First-principles data

We ran DFT (PBE) on CdGeIn2O6 (P-6m2, hexagonal) (at 10 GPa) and found that its density of electronic states g(E) within roughly 0.2 eV on either side of the Fermi level is 0.086 states/eV per atom.
When O6RuSr2Ti (I4/m, tetragonal) (-1.5% uniaxial strain along [001]) is calculated with r2SCAN meta-GGA, the density of electronic states g(E) within roughly 0.2 eV on either side of the Fermi level is 0.203 states/eV per atom, the spin polarization near the Fermi level is -100 %, the highest spin moment of any atom is 1.460 μB, the strain energy Es is 2.448 meV atom⁻¹ and the longitudinal stress in uniaxial tension (+) or compression (−) is -4.305 GPa.
We ran r2SCAN meta-GGA on NZr (P6_3/mmc, hexagonal) (-0.5% uniaxial strain along [0001]) and found that its density of electronic states g(E) within roughly 0.2 eV on either side of the Fermi level is 0.256 states/eV per atom, its strain energy Es is 0.474 meV atom⁻¹ and its longitudinal stress in uniaxial tension (+) or compression (−) is -2.521 GPa.
When delta-NW (P-6m2, hexagonal) is calculated with vdW-DF-cx, the density of electronic states g(E) within roughly 0.2 eV on either side of the Fermi level is 0.500 states/eV per atom, the average Fermi velocity is 7.269 10⁵ m/s and the energy relative to wurtzite is -101.7 meV atom⁻¹.
We ran vdW-DF-C09 on C3Hf2NZr2 (R-3m, rhombohedral) (-0.5% biaxial strain in the (0001) plane) and found that its density of electronic states g(E) within roughly 0.2 eV on either side of the Fermi level is 0.151 states/eV per atom.
When CoFeNiPt (Pmmm, orthorhombic) (+1.5% uniaxial strain along [010]) is calculated with DFT (PBEsol), the density of electronic states g(E) within roughly 0.2 eV on either side of the Fermi level is 0.729 states/eV per atom, the average Fermi velocity is 3.694 10⁵ m/s, the spin polarization near the Fermi level is -42.67 %, the highest spin moment of any atom is 2.841 μB, the strain energy Es is 1.404 meV atom⁻¹ and the longitudinal stress in uniaxial tension (+) or compression (−) is 2.715 GPa.
When CeN (Fm-3m, cubic) is calculated with r2SCAN meta-GGA (remark: doubtful), the density of electronic states g(E) within roughly 0.2 eV on either side of the Fermi level is 1.182 states/eV per atom.
When CGePb2 (Pmn2_1, orthorhombic) is calculated with revTPSS, the density of electronic states g(E) within roughly 0.2 eV on either side of the Fermi level is 0.158 states/eV per atom.
When diamond-cubic Sn (at 3 GPa) is calculated with RPBE, the density of electronic states g(E) within roughly 0.2 eV on either side of the Fermi level is 0.052 states/eV per atom.
When IrRh2Sn (I4/mmm, tetragonal) (+2.4% uniaxial strain along [001]) is calculated with r2SCAN meta-GGA, the density of electronic states g(E) within roughly 0.2 eV on either side of the Fermi level is 1.136 states/eV per atom, the average Fermi velocity is 2.350 10⁵ m/s, the strain energy Es is 6.208 meV atom⁻¹ and the longitudinal stress in uniaxial tension (+) or compression (−) is 5.558 GPa.
When HfO4W (P4/mmm, tetragonal) is calculated with PBE+rVV10L, the density of electronic states g(E) within roughly 0.2 eV on either side of the Fermi level is 0.742 states/eV per atom.
When purple plague (Al2Au) (Fm-3m, cubic) is calculated with DFT (PBEsol), the density of electronic states g(E) within roughly 0.2 eV on either side of the Fermi level is 0.303 states/eV per atom, the average Fermi velocity is 10.98 10⁵ m/s, the GH is 41.51 GPa, the Hill-averaged Young's modulus is 111.2 GPa, the single-crystal elastic constant C11 is 154.1 GPa and the single-crystal elastic constant C12 is 95.63 GPa.
When TiAl (P-6m2) (+2% biaxial strain in the (0001) plane, other dimensions held) is calculated with DFT (PBE), the density of electronic states g(E) within roughly 0.2 eV on either side of the Fermi level is 1.355 states/eV per atom, the average Fermi velocity is 2.801 10⁵ m/s, the strain energy Es is 7.904 meV atom⁻¹ and the average in-plane normal stress (+ tensile, − compressive) is 4.278 GPa.
When Fe2PdPt (C2/m, monoclinic) is calculated with WC, the density of electronic states g(E) within roughly 0.2 eV on either side of the Fermi level is 0.815 states/eV per atom, the average Fermi velocity is 3.558 10⁵ m/s, the spin polarization near the Fermi level is -57.41 % and the highest spin moment of any atom is 2.885 μB.
We ran vdW-DF-cx on W3Pt (Pm-3m) and found that its density of electronic states g(E) within roughly 0.2 eV on either side of the Fermi level is 0.739 states/eV per atom and its average Fermi velocity is 6.372 10⁵ m/s.
When N4TaW3 (Amm2, orthorhombic) (+2% biaxial strain in the (001) plane, other dimensions held) is calculated with r2SCAN meta-GGA, the density of electronic states g(E) within roughly 0.2 eV on either side of the Fermi level is 0.454 states/eV per atom, the strain energy Es is 23.48 meV atom⁻¹ and the average in-plane normal stress (+ tensile, − compressive) is 17.60 GPa.